Crystal; Symmetry; measured; Theory; Remark; Compression modulus [GPa]
YAlO3; R32; YAlO3 (GdFeO3-type perovskite, Pnma): bulk modulus 192 GPa (isothermal, from high-pressure compression); SevenNet-l3i5 (machine-learned potential); -; 163
ZnCdHg8S10; C222, #21; -; PET-MAD-S 1.6+D3(BJ) (machine-learned potential); -; 59
ScGa3Al4N8; R-3m, #166; -; PET-OMat-S (machine-learned potential); -; 213
InGaS3; R32; -; PBE; -; 79
Ge2SnN4; R3m, #160; -; PET-MAD-S 1.6 (machine-learned potential); -; 212
Ti3Nb2N5; I4/mmm, #139; -; PET-OMAD-S (machine-learned potential); -; 280
In4Se3S; Pm; -; PBE+D3(BJ); -; 28
beta-Ga2O3; -; bulk modulus 185 GPa (β, single crystal); PBE; -; 156
YSc2Sb3; Immm, #71; -; MACE-MPA-0 (machine-learned potential); -; 63
Al3GaSb2As2; Cmm2, #35; -; PBEsol; -; 61
AlInN2; P-4m2; -; SevenNet-l3i5 (machine-learned potential); -; 156
Nb2Co2NiPtSi4; C222, #21; -; MACE-MPA-0 (machine-learned potential); -; 233
Y4Hf3ZrO14; R-3m, #166; -; SevenNet-l3i5 (machine-learned potential); -; 169
Fe2Co2PdPtMnNi; R3m, #160; -; MACE-MPA-0 (machine-learned potential); -; 154
TiRe2; P63/mmc, #194; -; PET-OMat-S (machine-learned potential); -; 259
Hf4CN3; Pm-3m; -; PET-MAD-S 1.6 (machine-learned potential); -; 247
CoAg3; Pm-3m, #221; -; MACE-MPA-0 (machine-learned potential); not the ground state; 100
rocksalt ZnTe; Fm-3m, #225; ZnTe (zincblende, F-43m): bulk modulus 51 GPa; PBEsol; -; 65
Ta2Mo2CN3; P3m1, #156; -; PET-OMAD-S (machine-learned potential); -; 325
MgCdHgZnTe4; I-4, #82; -; PBE+D3(BJ); -; 39
ordered Sc0.5Al0.5N; P4/mmm, #123; -; vdW-DF2; -; 182
MgSn3O4; Amm2, #38; -; PBEsol+D3; -; 42
YSc2In2N5; Immm, #71; -; PBEsol; -; 188
ordered MgTe0.25S0.75; Pm-3m, #221; -; PBEsol; -; 68